HSE06 with spin-orbit coupling predicts that CdSO4 (Cmcm, orthorhombic) has an excess of the least direct gap over the band gap by HSE06 with spin-orbit coupling of 0.39 eV and a narrowing of HSE06's band gap by spin-orbit coupling of 0.00 eV.
HSE06 with spin-orbit coupling gives In2TeSe4 (I4/m, tetragonal) an excess of the least direct gap over the band gap by HSE06 with spin-orbit coupling of 0.13 eV and a narrowing of HSE06's band gap by spin-orbit coupling of 0.01 eV.
HSE06 with spin-orbit coupling predicts that BiAsSe (Pnma, orthorhombic) has an excess of the least direct gap over the band gap by HSE06 with spin-orbit coupling of 0.29 eV and a narrowing of HSE06's band gap by spin-orbit coupling of -0.06 eV.
HSE06 with spin-orbit coupling predicts that wurtzite InP has an excess of the least direct gap over the band gap by HSE06 with spin-orbit coupling of 0.00 eV and a narrowing of HSE06's band gap by spin-orbit coupling of 0.03 eV.
HSE06 with spin-orbit coupling gives Tl3NbTe4 (I-43m, cubic) an excess of the least direct gap over the band gap by HSE06 with spin-orbit coupling of 0.14 eV and a narrowing of HSE06's band gap by spin-orbit coupling of 0.29 eV.
HSE06 with spin-orbit coupling gives TlAuTe3 (P21/m) an excess of the least direct gap over the band gap by HSE06 with spin-orbit coupling of 0.19 eV and a narrowing of HSE06's band gap by spin-orbit coupling of 0.04 eV.
HSE06 with spin-orbit coupling gives InAsSe (Pnma) an excess of the least direct gap over the band gap by HSE06 with spin-orbit coupling of 0.02 eV and a narrowing of HSE06's band gap by spin-orbit coupling of 0.01 eV.
HSE06 with spin-orbit coupling predicts that Cu2ZnGeSe2S2 (Pmn21, orthorhombic) has an excess of the least direct gap over the band gap by HSE06 with spin-orbit coupling of 0.00 eV and a narrowing of HSE06's band gap by spin-orbit coupling of 0.01 eV.
HSE06 with spin-orbit coupling gives Bi3SbS6 (Pmc21, orthorhombic) an excess of the least direct gap over the band gap by HSE06 with spin-orbit coupling of 0.04 eV and a narrowing of HSE06's band gap by spin-orbit coupling of 0.43 eV.
HSE06 with spin-orbit coupling gives pyrite-type PtSb2 (Pa-3, cubic) an excess of the least direct gap over the band gap by HSE06 with spin-orbit coupling of 0.24 eV and a narrowing of HSE06's band gap by spin-orbit coupling of -0.05 eV.
HSE06 with spin-orbit coupling gives Tl2Ni3S4 (Fmmm, orthorhombic) an excess of the least direct gap over the band gap by HSE06 with spin-orbit coupling of 0.19 eV and a narrowing of HSE06's band gap by spin-orbit coupling of 0.06 eV.
HSE06 with spin-orbit coupling gives rocksalt PbS an excess of the least direct gap over the band gap by HSE06 with spin-orbit coupling of 0.00 eV and a narrowing of HSE06's band gap by spin-orbit coupling of 0.51 eV.
HSE06 with spin-orbit coupling gives Cu2HgGeTe2Se2 (C2, monoclinic) an excess of the least direct gap over the band gap by HSE06 with spin-orbit coupling of 0.01 eV and a narrowing of HSE06's band gap by spin-orbit coupling of 0.12 eV.
HSE06 with spin-orbit coupling gives Cu2CdSiS4 (Pmn21, orthorhombic) an excess of the least direct gap over the band gap by HSE06 with spin-orbit coupling of 0.00 eV and a narrowing of HSE06's band gap by spin-orbit coupling of 0.01 eV.
HSE06 with spin-orbit coupling gives wollastonite-type CaGeO3 an excess of the least direct gap over the band gap by HSE06 with spin-orbit coupling of 0.13 eV and a narrowing of HSE06's band gap by spin-orbit coupling of 0.00 eV.
HSE06 with spin-orbit coupling predicts that Bi2In3S7 (C2/m, monoclinic) has an excess of the least direct gap over the band gap by HSE06 with spin-orbit coupling of 0.19 eV and a narrowing of HSE06's band gap by spin-orbit coupling of 0.33 eV.
HSE06 with spin-orbit coupling predicts that zinc-blende InAs (F-43m) has an excess of the least direct gap over the band gap by HSE06 with spin-orbit coupling of 0.00 eV and a narrowing of HSE06's band gap by spin-orbit coupling of 0.13 eV.
HSE06 with spin-orbit coupling gives ordered CuIn0.5Al0.5SeS (P1, triclinic) an excess of the least direct gap over the band gap by HSE06 with spin-orbit coupling of 0.00 eV and a narrowing of HSE06's band gap by spin-orbit coupling of 0.02 eV.
HSE06 with spin-orbit coupling predicts that ZnInON (P3m1) has an excess of the least direct gap over the band gap by HSE06 with spin-orbit coupling of 0.00 eV and a narrowing of HSE06's band gap by spin-orbit coupling of 0.01 eV.
HSE06 with spin-orbit coupling predicts that CaY2Te4 (P2/m, monoclinic) has an excess of the least direct gap over the band gap by HSE06 with spin-orbit coupling of 0.00 eV and a narrowing of HSE06's band gap by spin-orbit coupling of 0.31 eV.
HSE06 with spin-orbit coupling gives Al2CO (R-3m) an excess of the least direct gap over the band gap by HSE06 with spin-orbit coupling of 0.00 eV and a narrowing of HSE06's band gap by spin-orbit coupling of 0.01 eV.